gaseous Mo(SiMe3)F5, name: pentafluoro(trimethylsilyl)molybdenum
functional: ωB97M-V//ωB97X-D3(BJ)
remark: the neutral has a lower form
cation relaxation energy (E_rearranged − E_neutral geometry): -3.47 eV

gaseous CrO2H2, name: dihydridodioxochromium
functional: ωB97M-V//ωB97X-D3(BJ)
cation relaxation energy (E_rearranged − E_neutral geometry): -4.41 eV
negative-ion energy change on relaxing from the neutral's geometry: -0.53 eV

gaseous WO, name: tungsten monoxide
functional: ωB97M-V//ωB97X-D3(BJ)
remark: a ground state's spin is unsure
energy change of the cation on relaxation from the neutral geometry: -0.02 eV
negative-ion energy change on relaxing from the neutral's geometry: -0.08 eV

gaseous HfCl4(PMe3), name: tetrachloro(trimethylphosphine)hafnium
functional: ωB97M-V//ωB97X-D3(BJ)
energy change of the cation on relaxation from the neutral geometry: -0.99 eV
negative-ion energy change on relaxing from the neutral's geometry: -0.45 eV

gaseous WClBr3, name: tribromochlorotungsten
functional: ωB97M-V//ωB97X-D3(BJ)
energy change of the cation on relaxation from the neutral geometry: -0.21 eV
negative-ion energy change on relaxing from the neutral's geometry: -0.69 eV

gaseous AuH, name: gold monohydride
functional: ωB97M-V//ωB97X-D3(BJ)
energy change of the cation on relaxation from the neutral geometry: 0.00 eV
negative-ion energy change on relaxing from the neutral's geometry: -0.06 eV

gaseous 4-MeC6H4NH2, name: 4-methylaniline
functional: ωB97M-V//ωB97X-D3(BJ)
energy change of the cation on relaxation from the neutral geometry: -0.37 eV

gaseous NC4H8, name: the neutral radical of the pyrrolidino ligand
functional: ωB97M-V//ωB97X-D3(BJ)
cation relaxation energy (E_rearranged − E_neutral geometry): -3.79 eV
negative-ion energy change on relaxing from the neutral's geometry: -0.36 eV

gaseous ZnCl2(OMe2), name: dichloro(dimethyl ether)zinc
functional: ωB97M-V//ωB97X-D3(BJ)
energy change of the cation on relaxation from the neutral geometry: -0.72 eV

gaseous RuO2, name: ruthenium dioxide
functional: ωB97M-V//ωB97X-D3(BJ)
energy change of the cation on relaxation from the neutral geometry: -0.33 eV
negative-ion energy change on relaxing from the neutral's geometry: -0.10 eV

gaseous WOF4(OMe2), name: (dimethyl ether)tetrafluorooxotungsten
functional: ωB97M-V//ωB97X-D3(BJ)
energy change on geometry relaxation after vertical ionization of the neutral (cation breaks into loosely associated fragments): -0.94 eV
negative-ion energy change on relaxing from the neutral's geometry: -0.57 eV

gaseous SeH(OEt), name: ethoxohydridoselenium
functional: ωB97M-V//ωB97X-D3(BJ)
remark: the ion is at best metastable
energy change of the cation on relaxation from the neutral geometry: -0.58 eV

gaseous OsBr2, name: osmium dibromide
functional: ωB97M-V//ωB97X-D3(BJ)
energy change of the cation on relaxation from the neutral geometry: -0.08 eV
negative-ion energy change on relaxing from the neutral's geometry: -0.04 eV

gaseous Ta(OMe)3, name: trimethoxotantalum
functional: ωB97M-V//ωB97X-D3(BJ)
energy change of the cation on relaxation from the neutral geometry: -0.14 eV

gaseous WHCl3, name: trichlorohydridotungsten
functional: ωB97M-V//ωB97X-D3(BJ)
energy change of the cation on relaxation from the neutral geometry: -0.29 eV
negative-ion energy change on relaxing from the neutral's geometry: -0.64 eV

gaseous LiCp, name: (cyclopentadienyl)lithium
functional: ωB97M-V//ωB97X-D3(BJ)
energy change of the cation on relaxation from the neutral geometry: -0.36 eV